* amorphous InGaZnO4 of low density (4.75 g/cm³), O atom (bonded to 1 Ga and 2 Zn; 3.89 Å from the defect) at interstitial H (charge -1; as a hydroxyl; nearest metals Ga at 2.4 Å, Ga at 2.5 Å, Zn at 2.5 Å, Zn at 3.2 Å and In at 3.4 Å): r2SCAN (remark: such values missed their lab check; a learned potential made the glass; metals trap two of the electrons, and in HSE06 such forms are almost never as stable as charge +1; includes a lasting rearrangement of the glass; the sign means little, as η is near 1) ¹⁷O quadrupole coupling constant (C_Q) 3.79 MHz, electric-field-gradient (EFG) asymmetry η 0.95